CH adlayer on Al-terminated tetragonal D0₂₃ ZrAl3(110), slab area 1.47 × 10⁻¹⁴ cm² per cell by rev-vdW-DF2 (remark: not checked against measurements; the surface itself rearranges; at best metastable in rev-vdW-DF2) -> integral formation energy per adsorbate at 12.2 nm⁻², CH4(g)/H2(g) references 1.77 eV